## amorphous phase of InGaZnO₄, reaction Zn-O + CH3OH → Zn-OCH3 + H-O of one molecule with one Zn-O bond, at one 1.99 Å bond picked for a low product, with the attacked Zn bonded to 5 O, and the leaving O to 1 Ga, 2 Zn and 1 In at angles of 88°, 104° and 137° to the bond, in the product
r2SCAN+rVV10 results
remark: a learned potential made the glass; other bonds change too; the molecule splits at another bond first; the attacked bond doesn't fully break
distance of the departing oxygen atom from the attacked zinc atom: 2.03 Å
interatomic distance from the attacked Zn center to the O of the reacting molecule: 2.17 Å
separation of the migrating hydrogen from the molecule-derived oxygen: 4.13 Å
internuclear distance r from the migrating H to the leaving-group O: 1.00 Å

## amorphous ZnSnO3, reaction Zn-O + H2O → Zn-OH + H-O of one molecule with one Zn-O bond, at one 2.06 Å bond picked as typical, with the attacked Zn bonded to 5 O, and the leaving O to 2 Sn and 2 Zn at angles of 104°, 109° and 110° to the bond, with the molecule beside it, before it reacts
r2SCAN+rVV10 results
remark: a learned potential made the glass; other bonds change too
distance of the departing oxygen atom from the attacked zinc atom: 2.04 Å
interatomic distance from the attacked Zn center to the O of the reacting molecule: 2.10 Å
separation of the migrating hydrogen from the molecule-derived oxygen: 0.99 Å
internuclear distance r from the migrating H to the leaving-group O: 3.27 Å